DFT results

(001)-oriented SrTiO3/BaTiO3 perovskite superlattice, 3 and 1 cation planes in turn, stress-free, space group Cm, pseudocubic axes a ≤ b by PBEsol on r²SCAN+rVV10 geometries (remark: not checked against measurements; its symmetry isn't settled) => mean Born effective charge Z*aa of Sr 2.56 e, ⟨Z*bb⟩ of Sr 2.56 e, average Born effective charge of Sr along the c axis 2.58 e, mean Born effective charge Z*aa of Ba 2.80 e, ⟨Z*bb⟩ of Ba 2.80 e, average Born effective charge of Ba along the c axis 2.73 e
reaction Cu(P(CH3)3)(acac)* + H* → Cu(P(CH3)3)* + Hacac* on Al-terminated θ-CuAl2(001), Hacac: acetylacetone (enol), acac: acetylacetonate by harmonic transition-state theory on RPBE//rev-vdW-DF2 (remark: a bond is so stretched that an adsorbate may be little more than its pieces; the barrier may be far too high, as the path may not begin at the reactant's lowest pose; probably too high; only an estimate, as no saddle converged) => log10 of the forward rate constant in site⁻¹ s⁻¹ at 200 °C and unit coverages 0.2, log10 of the forward rate constant in site⁻¹ s⁻¹ at 300 °C and unit coverages 2.8, log10 of the forward rate constant in site⁻¹ s⁻¹ at 400 °C and unit coverages 4.7
bare Ag(111), ordered monolayer of the thiol C10H5F17S (R-SH → RS* + ½ H2, R = 1H,1H,2H,2H-perfluorodecyl), 3.47 molecules per nm², 1 per cell by r²SCAN+rVV10 on rev-vdW-DF2 geometries (remark: not checked against measurements; without the metal adatoms that real thiolates bind) => per-molecule reaction energy ΔEr (from the uncoated surface and gaseous reactant, ΔEr < 0 favorable) -1.73 eV
polar Pca2₁ phase of HfO2 with 3.12 cat.% Ca and compensating vacancies on 1.56% of O sites, (111) film at -3% biaxial strain, one quasi-random Hf31CaO63 cell by LDA (remark: not checked against measurements) => mean static k value at fixed strain 20.5, film k value (static, out-of-plane, fixed strain) 22.4, mean electronic dielectric constant 5.12, static relative permittivity εr along the long axis a at constant strain 17.8, static relative permittivity εr along the b axis at constant strain 21.3, static dielectric constant parallel to the polarization axis c at constant strain 22.3
rock salt-type Ga0.75Sc0.25N:In (4.17% of cations), stress-free, one quasi-random Ga34Sc12In2N48 cell by HSE06 on r²SCAN+rVV10 geometries (remark: not checked against measurements) => VBM position with the wurtzite VBM as zero, anion-aligned 0.55 eV, conduction band minimum relative to that of the wurtzite phase, anion-aligned -0.32 eV
gaseous Sb(NMe2), name: (dimethylamido)antimony by binary-encounter-Bethe (BEB) theory on Hartree-Fock orbitals with an ωB97M-V threshold (remark: not checked against measurements; a ground state's spin is unsure) => total electron ionization cross section at 50 eV 12.3 Å², total electron ionization cross section at 70 eV 12.5 Å², total electron ionization cross section at 100 eV 11.9 Å², total electron ionization cross section at 200 eV 9.08 Å², total electron ionization cross section at 500 eV 5.18 Å², total electron ionization cross section at 1000 eV 3.10 Å²
bare germanium (001) wafer surface, 2×1 reconstructed, reaction C (adatom) + Ge (top layer) → C (top layer) + Ge (adatom) (an adatom's exchange into the top layer), 2.56 nm² cell by rev-vdW-DF2//r²SCAN+rVV10 (remark: not checked against measurements) => transition-state energy relative to an intermediate 0.07 eV, reverse activation barrier with an intermediate as starting state 0.88 eV, overall barrier height, largest energy difference between any state and a later, higher one 0.16 eV
clean Cu(111) surface, Cl atom (bonded to Ga) of intact adsorbed GaCl, coverage 1.14 per nm² by r²SCAN+rVV10 => bonded Cl–Ga distance 2.12 angstrom, vertical distance above the highest heavy atom of the adsorbate-free surface 4.0 angstrom
amorphous InGaZnO4 (cooled at 270 K/ps), Ga atom (bonded to 4 O; 2.99 Å from the defect) at interstitial H (charge +1; as a hydroxyl; nearest metals Zn at 2.5 Å, Zn at 2.5 Å, In at 2.7 Å, Ga at 3.0 Å and Ga at 3.0 Å) by LAK on r²SCAN geometries (remark: such values missed their lab check; a learned potential made the glass) => ⁷¹Ga quadrupolar coupling constant C_Q -6.5 MHz
Σ3 asymmetric tilt GB in fcc Al, (331) plane of one grain facing (5 5 11) of the other, tilt axis [1-10] by RPBE (remark: the same calculation in r2SCAN missed its lab check) => grain boundary energy per unit area 0.207 J m-2
the aqueous reaction H2O2 + Ge(OH)3(NH2) → NH3 + Ge(OH)3(OOH), undissociated molecules at 1 mol/L in pure water, no explicit solvent by ωB97M-V/C-PCM//B3LYP-D4 (remark: checked against only a few measurements) => reaction Gibbs energy ΔrG at 25 °C -6.0 kJ/mol
second intermediate in the aqueous cleavage of the Si-N bond of Si(OH)3-NH2 (a cluster model of silicon nitride) by F⁻, 1 further explicit water, etchant at 1 mol/L, associative path; at this point: adduct by ωB97M-V/SMD//B3LYP-D4 => Si-N Wiberg bond order (bond to the leaving group) 0.42, partial charge on the central Si from IAO population analysis 1.89 e, leaving N atom charge (IAO) -0.79 e, Si-F Wiberg bond order (new bond) 0.49